{"formula": "clean AlN(10-10) surface", "case": "etch step SOCl2(g) → Cl (on 1 Al) + SOCl (on 1 Al and 1 N), with the surface's Al-N formed, and Al-N parted (SOCl2 breaking its S-Cl bond), 0.93 nm² surface cell", "xc": "r²SCAN+rVV10", "remark": "a lower product lies off this path; crowded by its periodic images; charges from the smooth valence density", "summed Bader partial charge of the atoms supplied by the gas (after reaction, before product desorption) [e]": -0.61}
{"formula": "bare GaN(10-10)", "case": "reaction InMe3 → InMe2* + Me* (dissociative adsorption), 0.99 nm² supercell", "xc": "r²SCAN+rVV10", "remark": "charges from the smooth valence density", "total Bader charge of the incoming gas-phase atoms with the products adsorbed [e]": 0.15}